crystal	symmetry	system	method	remark	result
ZrVC2	R-3m	-	r²SCAN	-	DOS within ~0.2 eV of EF 0.436 states/eV per atom; average vF 4.137 10⁵ m/s
InGaAl8As10	Cm	+2% biaxial strain in the (100) plane	GGA-PBE	-	electron effective mass 0.08 m_0
Fe3P2O10	C2/m	+2% uniaxial strain along [100], other dimensions held	BLYP	-	DOS within ~0.4 eV of EF 0.304 states/eV per atom; spin polarization near EF -33.94 %; largest single-site spin moment (m_max) 3.846 Bohr magnetons
AlB5As6	P-62m	-	GFN1-xTB (tight binding)	doubtful: it relaxed to a cell whose proportions differ from the given one's by over 8%	electron effective mass 0.14 m_0
Hg2Mg4Se5Te	P3m1	-	r²SCAN	-	calculated density 4.987 g cm⁻³; average nearest-neighbor distance 2.619 angstrom; lattice parameter along the a axis 4.325 angstrom; cell length c 20.99 angstrom; average Mg-site bond length (4 nearest neighbors) 2.611 angstrom
hafnium vanadium oxide (Hf3VO8)	C2/m	+2% [010] uniaxial strain	CHGNet 0.3.0 (machine-learned potential)	-	average volume per atom 12.2 A^3/atom
sodium lanthanum zirconium oxide (NaLaZr2O6)	Imm2	ε_biax = +1.2% in the (001) plane	GGA-PBEsol	-	lowest zone-centre optic mode frequency (negative when imaginary) -43.23 cm⁻¹
intermetallic MnFe2Pd9	P4/mmm	-	AM05	-	DOS within ~0.4 eV of EF 0.926 states/eV per atom; spin polarization near EF -33.16 %; largest single-site spin moment (m_max) 3.883 Bohr magnetons
potassium copper arsenide (K3Cu3As2)	R-3m	-	GGA-PBE	-	electron effective mass 0.42 m_0
β-Ge3N4	P63/m	-	r²SCAN	-	calculated lowest direct band-gap energy E_dir 2.357 eV
AlBPSb	R3m	on the lattice of GaBPSb	PET-OMAD-S (machine-learned potential)	without LO-TO splitting	highest Γ-point phonon frequency 686 cm⁻¹
GaAl2B3N6	Cm	+0.75% [010] uniaxial strain	PBE+D3(BJ)	-	electron effective mass 0.58 m_0